Calculated properties

| Crystal | Space group | Functional | Calculated energy gap [eV] |
|---|---|---|---|
| Na₃Si₃N₅ | Cm | hybrid DFT (HSE06) | 3.7 |
| Cu2MgSiSe4 | I-4 | hybrid DFT (HSE06) | 2.1 |
| Ti₅FePd₁₄ | P4/m | DFT (r2SCAN) | 0.0 |
| Rb12GaGe4VS18 | Cm | r²SCAN+rVV10 | 1.7 |
| Li₄CaSeI₄ | P3m1 | hybrid DFT (HSE06) | 4.6 |
| SrCoPdAs₂ | I4̄m2 | DFT (r2SCAN) | 0.0 |
| BiRuSiO₅ | C2/c | hybrid DFT (HSE06) | 2.2 |
| V7CrGa4N4 | C2/m | DFT (r2SCAN) | 0.0 |
| LiCu₃Mn₅O₁₂ | P2/m | r²SCAN+U | 0.1 |
| LiMg₇Fe₈Ge₈ | P4mm | DFT (r2SCAN) | 0.0 |
| BiOsO4 | P-1 | hybrid DFT (HSE06) | 2.0 |
| CoWO₄(CO₂) | C2/m | r²SCAN+U+rVV10 | 0.0 |
| SrCuAsF₇ | Pc | r²SCAN+rVV10 | 1.4 |
| LiCd2InTe4 | Pmn21 | hybrid DFT (HSE06) | 2.0 |
| SrZr₂As₃ | P3̄m1 | DFT (r2SCAN) | 0.0 |
| AuInMoS₄ | P2 | r²SCAN+rVV10 | 1.4 |
| TlYbZnCl7 | P-1 | DFT (r2SCAN) | 0.2 |
| Cu₂Mo₂Te₅ | R3̄ | r²SCAN+rVV10 | 0.0 |
| Mo₄Co₄Si₇ | I4/mmm | DFT (r2SCAN) | 0.0 |
| Mg8VO9 | P-31m | hybrid DFT (HSE06) | 3.4 |
| Ac₄Ni₄Hf₃Sn₄F₈ | P3m1 | hybrid DFT (HSE06) | 0.0 |
| NbVO₅ | C2/m | DD-r²SCANH with spin-orbit coupling | 3.7 |
| NiBeSi | Cmce | DFT (r2SCAN) | 0.0 |
| Cs2AgBi | Cmcm | DFT (r2SCAN) | 1.2 |